First-principles data

Calculations on YAlS3 [R-3c] with PBE yield a lowest zone-centre optic mode frequency (negative when imaginary) of -117.3 cm-1.
With PBE, we obtain for PbCdI4 [P4/mmm] a lowest zone-centre optic mode frequency (negative when imaginary) of -67.89 cm-1.
With MACE-MPA-0+D3(BJ) (machine-learned potential), we obtain for ZrTeO4 [No. 65] a lowest zone-centre optic mode frequency (negative when imaginary) of -218.0 cm-1.
Calculations on a 2D sheet of B2PN (under an in-plane biaxial strain of -1.5%) with AM05 yield a lowest zone-centre optic mode frequency (negative when imaginary) of -54.84 cm-1.